We ran r²SCAN on Ag₄LaBa₃ [P4/mmm, No. 123] and found that its Ag 4d orbital occupancy per atom is 9.9 and its occupied Ag 4d band centre relative to EF is -4.96 eV.
When AlPO₄-11 [Ima2, No. 46] is calculated with r²SCAN, the Al 3p orbital occupancy per atom is 0.7, the Al 3p-band center vs. VBM (occupied states) is -4.41 eV, the P 3p orbital occupancy per atom is 1.1, the P 3p-band center vs. VBM (occupied states) is -5.22 eV, the O 2p orbital occupancy per atom is 5.1 and the O 2p-band center vs. VBM (occupied states) is -2.72 eV.
We ran r²SCAN on Zr₃Sc₂ [R3̄m, No. 166] and found that its Sc 3d orbital occupancy per atom is 1.8, its occupied Sc 3d band centre relative to EF is -1.00 eV, its Zr 4d orbital occupancy per atom is 3.2 and its occupied Zr 4d band centre relative to EF is -1.30 eV.
When Sn₃S₄ [C2/m, No. 12] is calculated with r2SCAN+rVV10, the Sn 5s orbital occupancy per atom is 1.6, the Sn 5s-band center vs. VBM (occupied states) is -6.27 eV, the Sn 5p orbital occupancy per atom is 1.8, the S 3p orbital occupancy per atom is 4.6 and the S 3p-band center vs. VBM (occupied states) is -2.95 eV.
When Y3Au4In2 [Amm2] is calculated with r²SCAN, the Y 4d orbital occupancy per atom is 2.1, the occupied Y 4d band centre relative to EF is -2.54 eV, the Au 5d orbital occupancy per atom is 9.6, the occupied Au 5d band centre relative to EF is -5.01 eV, the In 5s orbital occupancy per atom is 1.2 and the occupied In 5s band centre relative to EF is -5.93 eV.
When Pd₂SrBaAs₂ [P3̄m1, No. 164] is calculated with r2SCAN+rVV10, the As 4p orbital occupancy per atom is 4.2 and the occupied As 4p band centre relative to EF is -2.35 eV.
When C16H10Br2F4N6O2 [P-1] is calculated with r2SCAN+rVV10, the N 2p orbital occupancy per atom is 3.7, the N 2p-band center vs. VBM (occupied states) is -4.36 eV, the Br 4p orbital occupancy per atom is 4.9, the Br 4p-band center vs. VBM (occupied states) is -2.68 eV, the F 2p orbital occupancy per atom is 5.2 and the F 2p-band center vs. VBM (occupied states) is -6.45 eV.
When CdMgS₂ [P3m1, No. 156] is calculated with r²SCAN, the Cd 4d orbital occupancy per atom is 10, the Cd 4d-band center vs. VBM (occupied states) is -7.62 eV, the S 3p orbital occupancy per atom is 5.3 and the S 3p-band center vs. VBM (occupied states) is -1.82 eV.
When FeCrO3 [R-3] is calculated with r2SCAN+U, the Fe 3d orbital occupancy per atom is 5.7, the Fe 3d-band center vs. VBM (occupied states) is -6.13 eV, the Cr 3d orbital occupancy per atom is 4.1, the Cr 3d-band center vs. VBM (occupied states) is -2.28 eV, the O 2p orbital occupancy per atom is 5.1 and the O 2p-band center vs. VBM (occupied states) is -3.62 eV.
When Sr₃SeS₂ [P3̄m1, No. 164] is calculated with r2SCAN+rVV10, the Se 4p orbital occupancy per atom is 5.5, the Se 4p-band center vs. VBM (occupied states) is -1.01 eV, the S 3p orbital occupancy per atom is 5.5 and the S 3p-band center vs. VBM (occupied states) is -1.33 eV.
When C₉H₁₄N₂O₆ [P2₁, No. 4] is calculated with r2SCAN+rVV10, the N 2p orbital occupancy per atom is 3.3 and the N 2p-band center vs. VBM (occupied states) is -6.02 eV.
When Re₄Zr₉B [P6₃/mmc, No. 194] is calculated with r²SCAN, the Zr 4d orbital occupancy per atom is 3.0, the occupied Zr 4d band centre relative to EF is -1.85 eV, the Re 5d orbital occupancy per atom is 5.9, the occupied Re 5d band centre relative to EF is -2.70 eV, the B 2p orbital occupancy per atom is 2.7 and the occupied B 2p band centre relative to EF is -2.18 eV.
When In₃Mo₄Sc₂C₃ [C2/c, No. 15] is calculated with r²SCAN, the Sc 3d orbital occupancy per atom is 1.9, the occupied Sc 3d band centre relative to EF is -2.53 eV, the Mo 4d orbital occupancy per atom is 5.1, the occupied Mo 4d band centre relative to EF is -3.12 eV, the In 5s orbital occupancy per atom is 1.1 and the occupied In 5s band centre relative to EF is -5.96 eV.
We ran r2SCAN+rVV10 on InAgGeTe₄ [I4̄, No. 82] and found that its Ag 4d orbital occupancy per atom is 9.9, its Ag 4d-band center vs. VBM (occupied states) is -3.81 eV, its In 5s orbital occupancy per atom is 1.1, its In 5s-band center vs. VBM (occupied states) is -6.04 eV, its In 5p orbital occupancy per atom is 1.8 and its Ge 4s orbital occupancy per atom is 1.4.
We ran r2SCAN+rVV10 on C₁₁H₉Cl₂N₃O [P1̄, No. 2] and found that its C 2p orbital occupancy per atom is 2.7, its C 2p-band center vs. VBM (occupied states) is -4.72 eV, its H 1s orbital occupancy per atom is 0.7, its H 1s-band center vs. VBM (occupied states) is -4.78 eV, its O 2p orbital occupancy per atom is 4.5 and its O 2p-band center vs. VBM (occupied states) is -3.29 eV.
We ran r²SCAN on Ni₄MgPr [F4̄3m, No. 216] and found that its Pr 5d orbital occupancy per atom is 3.0, its occupied Pr 5d band centre relative to EF is -2.59 eV, its Ni 3d orbital occupancy per atom is 8.9 and its occupied Ni 3d band centre relative to EF is -1.68 eV.
When Bi₂IrZr₆ [P6̄2m, No. 189] is calculated with r²SCAN, the Zr 4d orbital occupancy per atom is 3.1, the occupied Zr 4d band centre relative to EF is -1.76 eV, the Ir 5d orbital occupancy per atom is 7.8, the occupied Ir 5d band centre relative to EF is -3.35 eV, the Bi 6s orbital occupancy per atom is 1.6 and the occupied Bi 6s band centre relative to EF is -11.75 eV.
We ran r2SCAN+rVV10 on ZrAg₄Se₄ [I4̄2m, No. 121] and found that its Ag 4d orbital occupancy per atom is 9.8, its Ag 4d-band center vs. VBM (occupied states) is -3.52 eV, its Zr 4d orbital occupancy per atom is 3.0, its Se 4p orbital occupancy per atom is 4.7 and its Se 4p-band center vs. VBM (occupied states) is -2.75 eV.
When FeCo2Ga4 [I4/mmm] is calculated with r²SCAN, the Ga 4p orbital occupancy per atom is 2.3 and the occupied Ga 4p band centre relative to EF is -4.27 eV.
We ran r²SCAN on Zn₂NiY [Cmcm, No. 63] and found that its Y 4d orbital occupancy per atom is 2.4, its occupied Y 4d band centre relative to EF is -2.24 eV, its Ni 3d orbital occupancy per atom is 9.0, its occupied Ni 3d band centre relative to EF is -1.82 eV, its Zn 3d orbital occupancy per atom is 10 and its occupied Zn 3d band centre relative to EF is -7.36 eV.
When C₁₆H₁₃ClFN₃O₂S [P1̄, No. 2] is calculated with r2SCAN+rVV10, the F 2p orbital occupancy per atom is 5.3 and the F 2p-band center vs. VBM (occupied states) is -6.12 eV.
We ran r²SCAN on PdRhMgGe [F4̄3m, No. 216] and found that its Rh 4d orbital occupancy per atom is 8.7, its occupied Rh 4d band centre relative to EF is -2.73 eV, its Pd 4d orbital occupancy per atom is 9.4, its occupied Pd 4d band centre relative to EF is -3.90 eV, its Ge 4s orbital occupancy per atom is 1.4 and its occupied Ge 4s band centre relative to EF is -9.91 eV.
We ran r²SCAN on ZrNa₂Ge₂O₇ [P1̄, No. 2] and found that its Zr 4d orbital occupancy per atom is 1.7, its Zr 4d-band center vs. VBM (occupied states) is -2.85 eV, its Ge 4s orbital occupancy per atom is 0.5, its Ge 4s-band center vs. VBM (occupied states) is -6.69 eV, its Ge 4p orbital occupancy per atom is 1.0 and its Ge 4p-band center vs. VBM (occupied states) is -3.67 eV.
When Ba7Sr4Ca [C2/m] is calculated with r²SCAN, the Ba 5p orbital occupancy per atom is 6.0 and the occupied Ba 5p band centre relative to EF is -14.59 eV.
When Nb₂SnMg₂O₈ [C2/c, No. 15] is calculated with r²SCAN, the Sn 5s orbital occupancy per atom is 1.8, the Sn 5s-band center vs. VBM (occupied states) is -3.70 eV, the Sn 5p orbital occupancy per atom is 0.8, the Sn 5p-band center vs. VBM (occupied states) is -4.60 eV, the Nb 4d orbital occupancy per atom is 2.5 and the Nb 4d-band center vs. VBM (occupied states) is -4.85 eV.
When tetragonal VLaO₄ [I4₁/amd, No. 141] is calculated with r²SCAN, the La 5d orbital occupancy per atom is 1.1, the La 5d-band center vs. VBM (occupied states) is -2.31 eV, the La 4f orbital occupancy per atom is 0.2, the La 4f-band center vs. VBM (occupied states) is -1.39 eV, the V 3d orbital occupancy per atom is 2.9 and the V 3d-band center vs. VBM (occupied states) is -2.76 eV.
When Fe2AlGe [Fm-3m] is calculated with r²SCAN, the Fe 3d orbital occupancy per atom is 7.1, the occupied Fe 3d band centre relative to EF is -1.56 eV, the Al 3p orbital occupancy per atom is 2.2, the occupied Al 3p band centre relative to EF is -4.60 eV, the Ge 4s orbital occupancy per atom is 1.2 and the occupied Ge 4s band centre relative to EF is -10.04 eV.
When C₂H₁₀Cl₄N₂Zn [P2₁2₁2₁, No. 19] is calculated with r2SCAN+rVV10, the C 2p orbital occupancy per atom is 2.9, the C 2p-band center vs. VBM (occupied states) is -4.93 eV, the Cl 3p orbital occupancy per atom is 5.7 and the Cl 3p-band center vs. VBM (occupied states) is -0.94 eV.
We ran r²SCAN on Np₃ScNa₄S₈ [R3̄m, No. 166] and found that its Sc 3d orbital occupancy per atom is 1.5, its Np 6d orbital occupancy per atom is 2.0, its Np 5f orbital occupancy per atom is 4.2, its Np 5f-band center vs. VBM (occupied states) is -0.78 eV, its S 3p orbital occupancy per atom is 4.8 and its S 3p-band center vs. VBM (occupied states) is -3.49 eV.
When La₄PN₂Te₂ [C2/m, No. 12] is calculated with r2SCAN+rVV10, the N 2p orbital occupancy per atom is 3.8, the N 2p-band center vs. VBM (occupied states) is -1.35 eV, the Te 5s orbital occupancy per atom is 1.7, the Te 5s-band center vs. VBM (occupied states) is -10.04 eV, the Te 5p orbital occupancy per atom is 4.6 and the Te 5p-band center vs. VBM (occupied states) is -1.64 eV.
When GaCo₂Ge₂ [C2/c, No. 15] is calculated with r²SCAN, the Ge 4s orbital occupancy per atom is 1.4, the occupied Ge 4s band centre relative to EF is -9.11 eV, the Ge 4p orbital occupancy per atom is 2.8 and the occupied Ge 4p band centre relative to EF is -4.24 eV.
We ran r2SCAN+rVV10 on InTe₅ [Cm, No. 8] and found that its In 5s orbital occupancy per atom is 1.2, its occupied In 5s band centre relative to EF is -5.51 eV, its In 5p orbital occupancy per atom is 1.8, its Te 5s orbital occupancy per atom is 1.9, its occupied Te 5s band centre relative to EF is -11.22 eV and its Te 5p orbital occupancy per atom is 4.1.